DFT results

When the Au_Ru defect (next to 6 Ru and 8 Zr) in Zr-Ru-In compound Zr2Ru3In [P4/mmm, tetragonal] (1 in 12) is calculated with DFT (LDA), the DOS near E_F (about ±0.4 eV) is 0.376 states/eV per atom.
We ran r2SCAN+rVV10 on Nb8FeS9 [P1] (middle pair) and found that its DOS near E_F (about ±0.4 eV) is 0.531 states/eV per atom.
We ran optB86b-vdW on HfTiVSi2Ge [Pmmn, orthorhombic] and found that its DOS near E_F (about ±0.4 eV) is 0.694 states/eV per atom.
When the neutral Va_W defect (site 2 of 2) in W-Pt compound W3Pt11 [Pm, monoclinic] (28-atom cell) is calculated with DFT-PBEsol, the DOS near E_F (about ±0.4 eV) is 0.770 states/eV per atom.
When the neutral Va_La defect (site 2 of 2) in lanthanum scandium zirconium arsenide (La2ScZrAs4) [P2/m, monoclinic] (32-atom cell) is calculated with DFT-HSE06, the DOS near E_F (about ±0.4 eV) is 0.134 states/eV per atom.
When the Zr_Ba defect in barium bismuth selenide (Ba4BiSe2) [I41/amd, tetragonal] (1 in 16) is calculated with TM, the DOS near E_F (about ±0.4 eV) is 0.714 states/eV per atom.
We ran DFT-r2SCAN on a neutral Pd-on-La antisite in La2Pd3InSi4 [P-4m2] (30-atom cell) and found that its DOS near E_F (about ±0.4 eV) is 0.354 states/eV per atom.
We ran r2SCAN+rVV10 on cobalt nickel platinum selenide (Co3NiPt4Se16) [P1, triclinic] and found that its DOS near E_F (about ±0.4 eV) is 0.288 states/eV per atom and its mixing energy relative to CoPtSe4 and NiPtSe4 in the P1 structure is -5.894 meV/atom.
When the neutral Ag_Au defect (next to 1 Ag and 7 In) in Au-Ag-In compound Au3Ag2In4 [P3m1, trigonal] (36-atom cell) is calculated with optB88-vdW, the DOS near E_F (about ±0.4 eV) is 0.356 states/eV per atom.
We ran DFT-PBEsol on N substituting for O (next to 1 Ru) in layered perovskite Sr2RuO4 [I4/mmm] (1 in 20) and found that its DOS near E_F (about ±0.4 eV) is 0.520 states/eV per atom.
When the Ir_Rh defect in chromium rhodium selenide (CrRh2Se4) [P-1, triclinic] (1 in 8) is calculated with r2SCAN+rVV10, the DOS near E_F (about ±0.4 eV) is 0.343 states/eV per atom, the net μ_spin per cell is 0.045 Bohr magnetons and the maximum atom-resolved spin moment is 3.373 Bohr magnetons.
We ran DFT-PBEsol on the neutral Va_Ba defect (14-fold site) in barium copper silicide (Ba3Cu3Si2) [R-3m, rhombohedral] (32-atom cell) and found that its DOS near E_F (about ±0.4 eV) is 0.358 states/eV per atom.
We ran r2SCAN+SOC on the Ba_La defect (site 1 of 2) in La-Zn-Sn compound LaZnSn [P63/mmc, hexagonal] (1 in 12) and found that its DOS near E_F (about ±0.4 eV) is 0.190 states/eV per atom.
When the Au-Cu-Sn compound AuCuSn2 [P-1, triclinic] is calculated with DFT-HSE06, the DOS near E_F (about ±0.4 eV) is 0.315 states/eV per atom.
We ran HSE03 on the Ti_Nb defect in Ta-Nb-W-Co compound TaNbWCo9 [C2, monoclinic] (1 in 4) and found that its DOS near E_F (about ±0.4 eV) is 0.502 states/eV per atom.
When a neutral Sb vacancy in GaGeSb [P-3m1] (24-atom cell) is calculated with DFT-PBEsol, the DOS near E_F (about ±0.4 eV) is 0.166 states/eV per atom.
When the Hf_Zr defect in zirconium silver sulfide (Zr3Ag3S8) [R-3m, rhombohedral] (1 in 6) is calculated with OFR2 (remark: doubtful: the cells may differ in a second way, such as a distortion that only some of them made, so their differences needn't come from the stated change), the DOS near E_F (about ±0.4 eV) is 0.263 states/eV per atom.
We ran DFT-PBEsol on the In_Si defect (site 3 of 5) in Ta3Si5C8 [Pm, monoclinic] (1 in 10) and found that its DOS near E_F (about ±0.4 eV) is 0.339 states/eV per atom.
When the neutral Va_Al defect (6-fold site) in In-Al compound In6Al7 [R-3m, rhombohedral] (26-atom cell) is calculated with DFT-HSE06, the DOS near E_F (about ±0.4 eV) is 0.362 states/eV per atom.
We ran DFT-HSE06 on vanadium at the Mo position (site 4 of 5) in tantalum tungsten molybdenum nitride (Ta2WMo5N8) [P3m1, trigonal] (20% V) and found that its DOS near E_F (about ±0.4 eV) is 0.267 states/eV per atom.
When the Pt-Ni compound PtNi4 [I4/m, tetragonal] is calculated with DFT-HSE06 (remark: doubtful: the cells may be in different spin or electronic states, so their differences needn't come from the stated change), the DOS near E_F (about ±0.4 eV) is 0.387 states/eV per atom, the electron spin polarization in an energy window around E_F is -49.41 % and the maximum atom-resolved spin moment is 0.988 Bohr magnetons.
We ran r2SCAN+rVV10 on the Cr_Al defect in L21 NbRu2Al (1 in 8) and found that its DOS near E_F (about ±0.4 eV) is 0.186 states/eV per atom, its electron spin polarization in an energy window around E_F is 59.06 %, its net μ_spin per cell is 2.994 Bohr magnetons and its maximum atom-resolved spin moment is 2.925 Bohr magnetons.
We ran r2SCAN+rVV10 on the neutral Va_Mg defect (4-fold site) in Mg-Ga-Al compound Mg5Ga4Al4 [P-1, triclinic] (26-atom cell) and found that its DOS near E_F (about ±0.4 eV) is 0.395 states/eV per atom.
We ran DFT-HSE06 on the neutral H_i defect in calcium rhodium copper antimonide (Ca2Rh3CuSb4) [P-4m2, tetragonal] (30-atom cell) and found that its DOS near E_F (about ±0.4 eV) is 0.388 states/eV per atom.